Calculations on the band of the O-H stretch of OH bonded to Hf and Si (one mode per cell) at the reacting site after the step Hf-O-H* + SiH3(NiPr2) → Hf-O-SiH3* + HNiPr2 (earlier: HfCl4 binds at O-H and loses Cl as HCl, then H2O replaces the grafted group's Cl with OH, releasing HCl (three times)) on (101) surface of α-cristobalite SiO$_{2}$ with 4.9 Q³ silanols/nm² (in-plane cell area of 1.6 nm²) with DFT-PBEsol (remark: not checked against measurements; the product may have lower forms) yield an absolute IR intensity A per cell (E-field perpendicular to the surface) of 24 km/mol.
With ωB97M-V without VV10//ωB97X-D3(BJ), we obtain for gaseous CrOCl2 (name: dichlorooxochromium) (remark: not checked against measurements) a mean static electronic polarizability volume α′ of 9.45 Å^3.
Calculations on an O atom (bonded to 1 In and 2 Ga; 3.86 Å from the defect) at interstitial H (charge -1; as H on metal; nearest metals Ga at 1.6 Å, Ga at 2.5 Å, In at 2.7 Å, Ga at 2.9 Å and Ga at 3.4 Å) in amorphous multicomponent oxide with In, Ga and Zn cations in a mole ratio of 1:4:1 with LAK on r²SCAN geometries (remark: such values missed their lab check; a learned potential made the glass; usually not the lowest form at this charge) yield a C_Q(¹⁷O) of 6.04 MHz.
With ωB97M-V//ωB97X-D3(BJ), we obtain for the gas-phase dissociative electron attachment e⁻ + HfCp(NH2) → HfCp⁻ + NH2 (remark: not checked against measurements; spin-contaminated) an E$_{th}$ (thermochemical, 0 K) of 4.29 eV.
Calculations on the band of the rock of SiH3 bonded to Ge (4 modes per cell) at the reacting site after the step Si2H6(g) → SiH3* + SiH3* (at neighbouring atoms of two dimers in one row (bare Ge and bare Ge)) on otherwise H-covered Si(001)-2×1 (2.4 nm² cell) with r²SCAN+rVV10 (remark: the product may have lower forms) yield an intensity-weighted ⟨ν̃_harm⟩ of 509 cm^-1 and an ω$_{harm}$ (D in place of H) of 380 cm^-1.
Calculations on ethanethiol adsorbed on clean Co(0001) (coverage 1.19 per nm², reacted: split into C2H5S (on Co) and H (on Co), 1 S-H bond opened) with rev-vdW-DF2 (remark: the same calculation in r2SCAN+rVV10 missed its lab check; other products may be lower) yield an E$_{ads}$ for reactive adsorption from the gas phase (negative if exothermic) of -2.33 eV.
With HSE06 on r²SCAN geometries, we obtain for an In atom (bonded to 4 O at 1.99 to 2.09 Å) in amorphous multicomponent oxide with In, Ga and Zn cations in a mole ratio of 2:1:1 (quenched sample no. 5, free of defects) (remark: such values missed their lab check, which had only other elements; a learned potential made the glass) a ¹¹⁵In quadrupolar coupling constant C_Q of -223 MHz.
With harmonic transition-state theory on r²SCAN+rVV10//rev-vdW-DF2, we obtain for CH$_{3}$OH* + O* → CH$_{3}$O* + OH* on Mo(321) (remark: the same calculation in rev-vdW-DF2 missed its lab check on barriers; no saddle was found on the path) a log10(k$_{rev}$/s⁻¹) at 300 °C, per site at unit coverages of 4.0.
Calculations on amorphous indium zinc oxide (5:1 In:Zn) with one O replaced by F (O position with first-shell In at 2.04, 2.11, 2.15 Å in the undefected host, E$_{F}$ at the CB minimum, (1/2)F$_{2}$ and (1/2)O$_{2}$ as energy references) with DD-PBE0 (remark: a learned potential made the glass; not checked against measurements; one site in one model) yield a formation energy of the defect in the +1 charge state of -1.47 eV.
With PBE0-D3(BJ)//ωB97X-D3(BJ), we obtain for the product complex of the gas-phase reaction Al(CH3CH(CH3)O)(CH3)2 + SiF(OH)(OSiH3)2 → Al(OSiF(OSiH3)2)(CH3)2 + CH3CH(CH3)OH (singlet; second reactant: a molecular model of a silanol beside a fluoride; surface modeled: silica) (remark: not checked against measurements) a relative enthalpy at 298 K (vs. separated reactants) of -149.5 kJ/mol.
Calculations on gaseous CClBr⁻ (doublet, anion of: bromochloromethylene) with ωB97X-D3(BJ) yield a net Hirshfeld charge on the C atom of -0.37 e, a net Hirshfeld charge on the Cl atom of -0.28 e, a net Hirshfeld charge on the Br atom of -0.35 e, a spin population (Hirshfeld) of the carbon atom of 0.80, a spin population (Hirshfeld) of the chlorine atom of 0.12 and a spin population (Hirshfeld) of the bromine atom of 0.08.
Calculations on a freestanding 1.06-nm-thick (110)-oriented thin film of IrAl [Pm$\bar{3}$m] (thickness: 5 atomic layers, top-side adsorbate: ordered F at 7.9 atoms/nm², temperature: 300 K, transport direction: [1$\bar{1}$0]) with PBEsol + non-self-consistent spin-orbit coupling on rescaled r²SCAN geometries (remark: not checked against measurements) yield a width-normalised Sharvin conductance G$_{Sh}$/W of 4.89 G₀/nm, an area-normalized ballistic conductance of 0.359 ×10¹⁵ S/m², a ballistic conductance per unit area normalised by its bulk value of 1.17, a σ/σ$_{bulk}$ in the constant relaxation time approximation with τ = τ$_{bulk}$ of 0.869 and a ballistic conductance ratio G/G$_{clean}$ (same crystallographic direction) of 0.942.
Calculations on the reaction N-H* + SiHCl3 → N-SiHCl2* + HCl on amorphous Si3N4 with 4.3 NH2 and 4.3 NH per nm² (1.16 nm² cell, gas at 10 Pa) with transition-state theory on HSE06-D3(BJ)//r²SCAN+rVV10 (remark: r2SCAN+rVV10 missed its lab check on sticking probabilities; its edge-sharing tetrahedra may be unusually reactive; one patch of a glass that a learned potential made; the adsorbed by-product has given its proton to another atom; the slab has a lower form) yield a base-10 logarithm of the reverse rate coefficient in s⁻¹ at 250 °C of 7.4.
Calculations on amorphous indium gallium zinc oxide (In:Ga:Zn = 1:3:6 in atomic ratio) with interstitial hydrogen (charge -1, hydroxyl configuration, O coordinated to Ga at 1.93 Å and Zn at 1.93 Å, second-nearest O to H at 2.34 Å) with DFT-r2SCAN (remark: a learned potential made the glass; this method's wavenumbers just missed their lab check) yield a harmonic O-H stretching frequency of 3721 cm^-1, an O–H distance of 0.966 Å and a H Bader charge of 0.58 e.
With r²SCAN-D4//ωB97X-D3(BJ), we obtain for gaseous Sb(SH) (name: (sulfanyl)antimony) (remark: not checked against measurements) an IE_v of 7.95 eV, an AIE of 7.93 eV, a vertical electron affinity EA_v of 1.31 eV, an electron affinity E(optimized neutral) − E(optimized anion) of 1.39 eV and a vertical photodetachment energy of the anion of 1.40 eV.
Calculations on tetrakis(dimethylamido)zirconium adsorbed on a full inhibitor layer of acetylacetone (enol) (bound by Hacac → C5H7O2* + ½ H2; 2.7 per nm²), less one molecule per cell, on bare W(110) (1.48 nm² cell, gas at 10 Pa) with transition-state theory on rev-vdW-DF2//r²SCAN+rVV10 (remark: not checked against measurements; with estimated vibrations) yield a log10(equilibrium coverage) of the molecularly adsorbed species at 250 °C, as a fraction of sites and with reactions neglected of -13.6.
Calculations on N on O's site in amorphous In-Ga oxide (In:Ga = 2:1) (at an O site originally bonded to Ga at 1.92 Å, Ga at 1.93 Å, In at 2.12 Å, In at 2.17 Å) with HISS (remark: a learned potential made the glass; not checked against measurements, and a related check on crystals missed; a single hole may be bound too weakly; one site in one model) yield an effective electron correlation energy (U) of -0.75 eV.
With DFT-PBEsol, we obtain for anti-site disordering in Cu$_{3}$Al [Pmmn] (LRO parameter 0.00, ordered = 1, random = 0) a shortest Al–Al distance of 2.58 Å, a shortest Al–Cu distance of 2.43 Å and a shortest Cu–Cu distance of 2.47 Å.
Calculations on MoF6 adsorbed on a full inhibitor layer of acetylacetone (enol) (bound by Hacac → C5H7O2* + ½ H2; 3.4 per nm²), less one molecule per cell, on pristine TiN(100) (supercell area 1.78 nm², p$_{gas}$ = 10 Pa) with transition-state theory on r²SCAN+rVV10 (remark: not checked against measurements; with estimated vibrations) yield a log10(equilibrium coverage) of the molecularly adsorbed species at 400 °C, as a fraction of sites and with reactions neglected of 0.0.
With LAK, we obtain for LaCuSi [P63/mmc] (r2SCAN structure) a v$_{F}$ (Fermi-surface average) of 4.50 ×10⁵ m/s.
Calculations on (La,Ti):HfO$_{2}$, tetragonal P42/nmc, 12.5% La plus 6.25% Ti cation-site substitution with compensating vacancies on 3.12% of O sites (cell and ions relaxed to zero stress, single Hf$_{26}$La$_{4}$Ti$_{2}$O$_{62}$ SQS cell) with DFT-r2SCAN (remark: not checked against measurements; the tetragonal cell is distorted, and is tetragonal only on average) yield a short lattice constant of the pseudocubic cell of 5.143 Å, a length of the middle pseudocubic axis of 5.169 Å and a largest of the three pseudocubic cell lengths of 5.184 Å.
Calculations on Si_Al at the (112)[1$\bar{1}$0] symmetric tilt grain boundary in θ-CuAl$_{2}$ (Al-site substitution at the site of greatest compression, GB area per solute 0.83 nm²) with DFT-r2SCAN (remark: not checked against measurements) yield a segregation energy E$_{seg}$ (zero: solute substituting in bulk CuAl$_{2}$, negative: bound) of 0.21 eV.
Calculations on substitutional Sb on the Ga site at the (111) intrinsic stacking fault in gallium antimonide [F$\bar{4}$3m] (net charge 0 e) with HSE06 on r²SCAN geometries (remark: not checked against measurements) yield an E$_{seg}$ at the site nearest the fault plane, negative for binding of -0.204 eV.
With DFT-r2SCAN, we obtain for the Ru surface vacancy on CsCl-structured RuSi(110) with mixed Ru–Si termination (ideal bulk termination) (remark: this method missed its lab check on pure metals' adatoms) a diffusion barrier E$_{m}$ along [001] of 2.06 eV, a Q$_{∥}$ (E$_{f}$ + E$_{m}$) for diffusion parallel to [001], stoichiometric crystal at 300 °C of 2.25 eV, an energy barrier to migration at right angles to [001] of 3.29 eV and an activation energy for diffusion perpendicular to [001] (formation + migration), stoichiometric crystal at 300 °C of 3.47 eV.
With rev-vdW-DF2, we obtain for C2 adsorbed on Si-terminated Mo5Si3(110) a net Bader charge of the adsorbate of -1.75 e, a work function shift on adsorption at 1 adsorbate per 1.01 nm² of 0.04 eV and a highest harmonic vibrational frequency of the adsorbate of 1412 cm^-1.
Calculations on the first transition state in the aqueous oxidation of the Si-H bond of SiH2(GeH3)-H (a cluster model of SiGe) by H2O2 (3 further explicit waters, etchant at 1 mol/L, multistep oxidation; at this point: Si-O forms and 2 H transfers) with ωB97M-V/SMD//B3LYP-D4 yield a WBI of the Si–H bond to the leaving group of 0.82, an IAO atomic charge at the Si centre of 0.53 e, a net atomic charge of the leaving H from IAO population analysis of -0.26 e and a Wiberg bond order of the Si–O bond being formed of 0.26.
With DFT (LDA), we obtain for a superlattice of alternating rutile TiO$_{2}$ and SnO$_{2}$ layers in the (110) orientation (3/1 cation-layer stacking, stress-free) (remark: not checked against measurements; the rutile cell can't hold a distortion that may lower it) a total energy referenced to 0.75 rutile-phase TiO$_{2}$ plus 0.25 rutile-phase SnO$_{2}$ of 91.6 meV per formula unit.
With TASK on r²SCAN geometries, we obtain for InGaZnO4 (R3m) with Sc on 25% of the Ga sites (3.1×10²¹ cm⁻³) (crystal with Ga and Zn in separate layers, periodic array of neutral dopants, at the undoped r2SCAN lattice, no spin-orbit coupling) (remark: not checked against measurements) a zone-folding-corrected conduction-band group velocity relative to the undoped band's, at the Fermi level that one electron per dopant would give of 1.02, a conduction-band spectral weight after unfolding, at the energy one electron per impurity atom would reach of 92 %, a relative Sc weight in conduction-band states at the one-electron-per-dopant filling level of 1.5 % and a projected weight of the undoped conduction band on the atom to be replaced, at the level one electron per dopant would reach of 4.8 %.
Calculations on a Zn atom (bonded to 4 O; 3.41 Å from the defect) at interstitial H (charge -1; as a hydroxyl; nearest metals Zn at 2.4 Å, Zn at 2.4 Å, Zn at 2.6 Å, Zn at 2.6 Å and Zn at 3.3 Å) in amorphous Ga-Zn oxide (Ga:Zn = 1:5) with DFT-r2SCAN (remark: not checked against measurements; a learned potential made the glass; it may ionize in a larger cell; metals trap two of the electrons, and in HSE06 such forms are almost never as stable as charge +1; includes a lasting rearrangement of the glass; without the cell's charged background, about 0.2 eV higher per unit of positive charge; with the core hole its sign may differ) yield an initial-state Zn 1s core-level binding energy shift relative to the Zn average in the defect-free film of -0.12 eV and a ΔE$_{B}$(Zn 1s, initial state) with respect to the same site in the defect-free cell of -0.07 eV.
With r²SCAN-D4//ωB97X-D3(BJ), we obtain for a gas-phase ligand-exchange intermediate (reactants TaF$_{5}$ + AlH(CH$_{3}$)$_{2}$, products TaHF$_{4}$ + Al(CH$_{3}$)$_{2}$F) (total spin 0, having both the existing and the new bonds) (remark: not checked against measurements) a relative enthalpy at 298 K (vs. separated reactants) of -140.9 kJ/mol.
With ωB97X-D3(BJ), we obtain for the product complex of the gas-phase protolysis IrCp(CO)2 + HI → IrI(CO)2 + CpH (singlet state) a distance between the H and C atoms that become bonded in the reaction of 1.10 Å and a MBO(H–C) for the bond formed during the reaction of 0.95.
With HSE06 (partly with r²SCAN force constants) + T-matrix, we obtain for Si-site Ca in 4H-silicon carbide (-2 charged defect on a quasi-cubic Si site of the 4H lattice) (remark: not checked against measurements; the defect's scattering is probably a little low; a weak resonance can come from the cell's size; from a small supercell, whose images affect the defect strongly) a resonance frequency for phonon scattering of 4.9 THz.